First-principles data

## Al2AsB2P3 [P3m1]
PET-OMat-S (machine-learned potential) results
energy of formation: -0.16 eV per atom

## Be5MgS2Te4 [P3m1]
r²SCAN results
volume: 21.4 Å³ per atom

## ILaN2Sn [P2_1/m], under an applied pressure of 2 GPa
HSE results
volume: 23.2 Å³ per atom

## AgAsIn2S2 [I-4m2], under an applied pressure of 1 GPa
GGA-PBEsol results
lowest optical phonon at the zone centre (negative if imaginary): 34.72 cm⁻¹

## Cd4SrY [I-4m2]
r²SCAN results
remark: without LO-TO splitting
top optical phonon: 170 cm⁻¹

## Cd5S3SeTe [Imm2]
EV93 results
remark: doubtful
mean electronic relative permittivity: 5.962
long-wavelength refractive index (mean over directions): 2.442

## Al2BaO8Si2 [P-3]
HSE results
energy of formation: -3.15 eV per atom
observed: Al2BaO8Si2 (phase not stated): formation enthalpy = -4222.1 kJ/mol (298 K)

## Mn3NbRu3Ta2Ti3 [Cmm2]
vdW-DF3-opt1 results
density of states within about 0.4 eV of the Fermi level: 0.357 states/eV per atom